When SrLaO₄ (Cm, No. 8) is calculated with r2SCAN (remark: not an altermagnet), the degree of spin polarisation of a current flowing in the best direction is 0.00 %, the maximum altermagnetic spin splitting is 0.00 eV and the mean altermagnetic spin-splitting energy ⟨ΔE⟩ is 0.000 eV.

We ran r2SCAN on CoFeB (Fmmm, No. 69) (remark: not an altermagnet) and found that its degree of spin polarisation of a current flowing in the best direction is 0.00 %, its maximum altermagnetic spin splitting is 0.00 eV and its mean altermagnetic spin-splitting energy ⟨ΔE⟩ is 0.000 eV.

When Ga₃Co₄Ge (R3, No. 146) is calculated with r2SCAN (remark: not an altermagnet), the degree of spin polarisation of a current flowing in the best direction is 0.00 %, the maximum altermagnetic spin splitting is 0.00 eV and the mean altermagnetic spin-splitting energy ⟨ΔE⟩ is 0.000 eV.

When Co2P2O7 (C2/m) is calculated with r2SCAN+U+rVV10 (remark: not an altermagnet), the degree of spin polarisation of a current flowing in the best direction is 0.00 %, the maximum altermagnetic spin splitting is 0.00 eV and the mean altermagnetic spin-splitting energy ⟨ΔE⟩ is 0.000 eV.